Computed values

DFT-LDA run on Cu3AlTe4 in I-42m, neutral Cu vacancy (site 1 of 2), 32-atom cell, from the pure elements (remark: doubtful: it includes the strain energy of another functional's geometry) finished: formation enthalpy = 1.0 eV
DFT (PBEsol) run on lithium calcium gallium fluoride LiCaGaF6 in P312, #149, neutral O in an interstitial position, 27 atoms per supercell, pure elements as reference finished: formation enthalpy = 2.6 eV
SevenNet-0 (machine-learned potential) run on silver thallium rhodium fluoride AgTlRhF6 in P312, #149, neutral Tl self-interstitial, 27 atoms per supercell, pure elements as reference finished: formation enthalpy = -1.8 eV
r2SCAN meta-GGA run on Sn5Ge6C in Cm, neutral C interstitial, 36-atom cell, from the pure elements finished: formation enthalpy = 1.2 eV
rMS-RPBEl run on Sc3PtGa2Al3 in P-62m, neutral Sc-on-Ga antisite, 27-atom cell, from the pure elements (remark: doubtful: it includes the strain energy of another functional's geometry) finished: formation enthalpy = 3.9 eV
MACE-MPA-0 (machine-learned potential) run on rubidium potassium thallium bromide Rb2KTlBr4 in P2/m, #10, neutral vacancy on the Rb sublattice (site 2 of 2), 32 atoms per supercell, pure elements as reference finished: formation enthalpy = 3.2 eV
PBEsol+D3 run on MgZn6Se7 in R3m, neutral Se vacancy (site 6 of 7), 42-atom cell, from the pure elements (remark: doubtful: it includes the strain energy of another functional's geometry) finished: formation enthalpy = 3.9 eV
PET-OMat-S (machine-learned potential) run on SrZnBi2 in I4/mmm, neutral Sr vacancy, 32-atom cell, from the pure elements (remark: doubtful: it relaxed to a cell whose proportions differ from the given one's by over 8%) finished: formation enthalpy = 2.4 eV
HSE06 hybrid DFT run on zinc manganese tin oxide ZnMn2SnO6 in R3, #146, neutral Mn-on-Sn antisite, 40 atoms per supercell, pure elements as reference (remark: doubtful: it includes the strain energy of another functional's geometry) finished: formation enthalpy = -0.2 eV
DFT-LDA run on Na3AuIn2 intermetallic in Fd-3m, #227, neutral In self-interstitial, 24 atoms per supercell, pure elements as reference (remark: doubtful: it includes the strain energy of another functional's geometry) finished: formation enthalpy = 0.3 eV
r2SCAN meta-GGA run on ZrTi2TaGe2 in P4mm, neutral Ti vacancy, 24-atom cell, from the pure elements finished: formation enthalpy = 1.8 eV
MACE-MPA-0 (machine-learned potential) run on iron cobalt phosphide FeCo6P4 in P-6m2, #187, neutral vacancy on the P sublattice (6-fold site), 33 atoms per supercell, pure elements as reference (remark: not the ground state) finished: formation enthalpy = 3.1 eV
OFR2 run on Pd6Sb2P in P31m, #157, neutral Sb-on-Pd antisite (12-fold site), 27 atoms per supercell, pure elements as reference (remark: doubtful: it includes the strain energy of another functional's geometry) finished: formation enthalpy = 1.1 eV
DFT-LDA run on Ge5Si2C in Cmm2, neutral Ge vacancy (site 3 of 3), 32-atom cell, from the pure elements (remark: doubtful: it includes the strain energy of another functional's geometry) finished: formation enthalpy = 1.6 eV
SG4 run on La6IrCoPt2 intermetallic in R3, #146, neutral La-on-Pt antisite (next to 1 Ir and 6 La), 30 atoms per supercell, pure elements as reference (remark: doubtful: it includes the strain energy of another functional's geometry) finished: formation enthalpy = 2.9 eV
HSE06 hybrid DFT run on scandium carbide Sc8C5 in C2/m, #12, neutral vacancy on the C sublattice (site 2 of 3), 26-atom simulation cell, Sc-rich chemical potentials (remark: doubtful: it includes the strain energy of another functional's geometry) finished: formation enthalpy = 0.3 eV